Calculated properties

1. orthorhombic BaAgZn2Ga [Imm2]: HSE06 bulk modulus 46 GPa
2. CaLa2Ru [R-3m]: PET-OMat-S (machine-learned potential) bulk modulus 21 GPa
3. Mg2SiSe4 [I-42m]: HSE06 bulk modulus 31 GPa
4. rhombohedral Ga5N2P3 [R3m]: PET-MAD-S 1.6+D3(BJ) (machine-learned potential) bulk modulus 113 GPa
5. orthorhombic Sc3AuGa2AlGe2 [Amm2]: PBEsol bulk modulus 98 GPa
6. trigonal SnCd2SSe2 [P3m1]: PET-MAD-S 1.6 (machine-learned potential) bulk modulus 63 GPa
7. hexagonal AgHfZn4 [P6/mmm]: PET-OMAD-S (machine-learned potential) bulk modulus 104 GPa
8. monoclinic Rb2H2SSe [Pm]: SevenNet-l3i5 (machine-learned potential) bulk modulus 8 GPa
9. tetragonal CdCo3Al2 [P4/mmm]: PET-OMat-S (machine-learned potential) bulk modulus 146 GPa
10. monoclinic HfZr2MoN4 [P2/m]: PET-OMat-S (machine-learned potential) bulk modulus 257 GPa
11. AgCuZnGeSe4 [I-4]: PBEsol bulk modulus 65 GPa
12. Te2P2S [R-3m]: LDA bulk modulus 46 GPa